{"compound": "orthorhombic ReMoO6", "space_group": "Cmmm", "method": "r2SCAN", "remark": "doubtful", "N(E) within ~0.4 eV of E_F [states/eV per atom]": 0.210}
{"compound": "hexagonal Ti2Mo2C3Si", "space_group": "P63/mmc", "system": "-0.8% equibiaxial strain in (0001)", "method": "PBE", "N(E) within ~0.4 eV of E_F [states/eV per atom]": 0.456, "energy difference ΔE with respect to the unstrained lattice [meV atom⁻¹]": 2.024, "mean in-plane stress (negative in compression) [GPa]": -3.532}
{"compound": "monoclinic Mn4Ir3RhSi4", "space_group": "Pm", "system": "-2.4% [010] uniaxial strain, lateral dimensions fixed", "method": "PBE", "N(E) within ~0.4 eV of E_F [states/eV per atom]": 0.536, "spin polarisation near the Fermi level [%]": -16.30, "largest atomic spin magnetic moment [μ_B]": 3.317, "energy difference ΔE with respect to the unstrained lattice [meV atom⁻¹]": 7.313, "σ (uniaxial, tension positive) [GPa]": -6.914}
{"compound": "NbVReWS8", "space_group": "Pmm2", "method": "LDA", "N(E) within ~0.4 eV of E_F [states/eV per atom]": 0.512}
{"compound": "monoclinic Sn5Si7", "space_group": "Cm", "system": "keeping the Ge5Si7 lattice", "method": "RPBE", "N(E) within ~0.4 eV of E_F [states/eV per atom]": 0.076}
{"compound": "monoclinic Pt4S3Se3Te2", "space_group": "Pm", "method": "PBEsol", "N(E) within ~0.4 eV of E_F [states/eV per atom]": 0.243}
{"compound": "cubic LuFe4P12", "space_group": "Im-3", "method": "LDA", "remark": "doubtful", "N(E) within ~0.4 eV of E_F [states/eV per atom]": 0.268}
{"compound": "tetragonal Ba3ZrRu2O9", "space_group": "P4/mmm", "method": "PBEsol", "N(E) within ~0.4 eV of E_F [states/eV per atom]": 0.385, "spin polarisation near the Fermi level [%]": -10.63, "largest atomic spin magnetic moment [μ_B]": 1.266}